1. GaAgO2 [P-4m2, no. 115], neutral Ga vacancy defect: r²SCAN ΔM_tot per vacancy 3 μB
2. BaSi7P10 [P1]: r²SCAN+rVV10 calculated E_gap 0.94 eV
3. ZnHf2GeSi2Se [P4/nmm, no. 129]: r²SCAN net spin moment 0.00 μ_B/atom
4. ZnRuNi6 [I41/amd, no. 141], (001) face: r²SCAN surface formation energy 2.44 J m-2